rhombohedral ordered ThTe0.5Se0.5 (No. 166); r2SCAN+rVV10; ΔH_f: -1.5 eV/atom
Li4OCl2 (I4/mmm); r2SCAN; ΔH_f: -2.0 eV/atom
monoclinic Co16Al15B (No. 12); r2SCAN; ΔH_f: -0.5 eV/atom
monoclinic Ti2Pd5 (No. 15); r2SCAN; ΔH_f: -0.6 eV/atom
cubic Li12CH16 (No. 217); r2SCAN; ΔH_f: -0.3 eV/atom
orthorhombic AlV2O4 (No. 74); r2SCAN; ΔH_f: -2.8 eV/atom
triclinic KHC2O (No. 1); r2SCAN+rVV10; ΔH_f: -0.8 eV/atom
monoclinic ordered Sc2Te0.5S2.5 (No. 12); r2SCAN; ΔH_f: -2.0 eV/atom
rhombohedral La2GeTe (No. 166); r2SCAN; ΔH_f: -1.5 eV/atom
Hf2N2Po (P21/c); r2SCAN; ΔH_f: -1.5 eV/atom
rhombohedral Ag24(AsO4)7(PO4) (No. 146); HSE06; ΔH_f: -0.7 eV/atom
cubic Ge23RuN32 (No. 215); r2SCANh; ΔH_f: 0.0 eV/atom
hexagonal Zr2Mo2C3As (No. 194); PBEsol; ΔH_f: -0.6 eV/atom
hexagonal TiNb3Se6 (No. 182); r2SCAN+rVV10; ΔH_f: -1.2 eV/atom
NaBa2AgTe2F2 (P-4m2); HSE06; ΔH_f: -2.3 eV/atom
rhombohedral Zr6CN3 (No. 146); r2SCAN; ΔH_f: -1.4 eV/atom
rhombohedral AcMg3Sb3 (No. 148); r2SCAN+rVV10; ΔH_f: -0.8 eV/atom
orthorhombic TcIrAl3 (No. 63); r2SCAN; ΔH_f: -0.8 eV/atom
tetragonal Pd2AuIn (No. 139); r2SCAN; ΔH_f: -0.5 eV/atom
orthorhombic Lu2Ti3O7S2 (No. 57); HSE06; ΔH_f: -3.0 eV/atom
orthorhombic CsRbLiGaAs2 (No. 57); HSE06+D3; ΔH_f: -0.7 eV/atom
monoclinic CsAlSnO4 (No. 4); r2SCAN; ΔH_f: -2.3 eV/atom
monoclinic Na2Mg4TiF14 (No. 12); r2SCAN; ΔH_f: -3.6 eV/atom
orthorhombic GdGaTiO5 (No. 55); r2SCAN+U; ΔH_f: -3.2 eV/atom
hexagonal CaZnC4 (No. 191); r2SCAN+rVV10; ΔH_f: -0.1 eV/atom
Cs4BaCaH8 (Cmmm); r2SCAN; ΔH_f: -0.4 eV/atom
tetragonal Ba2HfO4 (No. 139); HSE06; ΔH_f: -3.2 eV/atom
triclinic NbSb31O48 (No. 1); r2SCANh; ΔH_f: -1.4 eV/atom
monoclinic Li4Zn2GaSbSe2S6 (No. 5); r2SCAN; ΔH_f: -1.0 eV/atom
trigonal ZrCu2As2 (No. 164); r2SCAN; ΔH_f: -0.6 eV/atom
Co2Ge3SbO12 (Cmm2); r2SCAN+U; ΔH_f: -1.6 eV/atom
tetragonal Cu2CdHfS4 (No. 82); r2SCAN; ΔH_f: -0.9 eV/atom